r²SCAN predicts that the (110) surface plane of La4 Pd2 Sn5 [C2/m] (4.3 Å thick film) has a work function of 3.6 eV.
r²SCAN+rVV10 predicts that Au incorporated on the Mg sublattice in trirutile-type MgBi2O6 (1 of 4 replaced) has a largest spin moment on one atom of 0.453 μB.